{"formula": "cubic perovskite barium stannate", "case": "Ba_i (q = 0) center, 40-atom cell", "xc": "r²SCAN", "maximum host-atom displacement Δr_max [Å]": 0.641}
{"formula": "Hf2In5Lu", "sg": "Cmmm", "xc": "r²SCAN", "mass per unit volume [g cm⁻³]": 10.22, "mean nearest-neighbour distance [Å]": 3.074, "lattice parameter a [Å]": 8.947, "b lattice parameter [Å]": 9.104, "cell length c [Å]": 4.412, "average distance between Lu and its 12 nearest neighbours [Å]": 3.176}
{"formula": "Mn5Ni", "sg": "P-62m", "case": "(10-10) surface, 11.1 Å film", "xc": "GGA-PBEsol", "remark": "doubtful", "calculated E_gap [eV]": 0.00}
{"formula": "SrRh6Sb3As", "sg": "P-6m2", "case": "Ni substituting for Rh (11-fold site), 1 in 18", "xc": "GGA-PBEsol", "N(E) within ~0.4 eV of E_F [states/eV per atom]": 0.469}
{"formula": "YNi3Zn2", "sg": "Cmmm", "case": "Hf substituting for Y, 1 in 6", "xc": "HSE", "N(E) within ~0.4 eV of E_F [states/eV per atom]": 0.434}
{"formula": "Co2B", "sg": "I4/mcm", "experiment": "saturation moment per atom 0.507 μB (Al2Cu type, bulk magnetic measurements)", "xc": "r²SCAN", "net magnetic moment μ [Bohr magnetons per atom]": 0.87}
{"formula": "LaN2Sm", "sg": "P4/mmm", "xc": "r²SCAN", "net magnetic moment μ [Bohr magnetons per atom]": 1.25}
{"formula": "RaTe", "sg": "Fm-3m", "xc": "HSE", "lattice parameter a [Å]": 7.236, "mass per unit volume [g cm⁻³]": 6.201, "mean nearest-neighbour distance [Å]": 3.618, "minimum interatomic distance [Å]": 3.618}